Fm-3m MgS(100) on Cmc21 Y3GaO6(110) was studied in r2SCAN+rVV10, where its work of separation equals 0.984 J/m², its shortest distance across equals 2.10 Å and its interface dipole equals 1.49 eV. Within r2SCAN+rVV10, a P42/nmc ZrO2(001)/I4/mmm Na4OI2(001) junction is found to have a work of separation of 0.252 J/m², a shortest distance across of 2.62 Å and an interface dipole of 0.460 eV. a P4/nmm LaSF(001)/Fm-3m NaCl(100) junction, coincidence cell 2 was studied in r2SCAN+rVV10, where its work of separation equals 0.215 J/m², its shortest distance across equals 3.09 Å and its interface dipole equals 0.433 eV. a Fm-3m Au(111)/F-43m AlP(111)A junction was studied in r2SCAN+rVV10 (remark: this method failed a lab check: work of separation), where its work of separation equals 1.84 J/m². Within r2SCAN+rVV10, a F-43m BeTe(111)B/R-3m RbYS2(0001) junction is found to have a work of separation of 0.815 J/m², a shortest distance across of 1.92 Å and an interface dipole of 5.41 eV. Within r2SCAN+rVV10, a C2/m NbAs2(001)/R-3 ZnSnF6(01-12) junction (remark: this method failed a lab check: work of separation) is found to have a work of separation of 1.82 J/m². a Pm-3n W(110)/Ia-3 Lu2O3(110) junction was studied in r2SCAN+rVV10 (remark: this method failed a lab check: work of separation), where its work of separation equals 2.45 J/m². a Fm-3m SrO(100)/R-3 ZnTiO3(0001) junction was studied in r2SCAN+rVV10, where its work of separation equals 1.22 J/m², its shortest distance across equals 1.91 Å and its interface dipole equals -0.808 eV.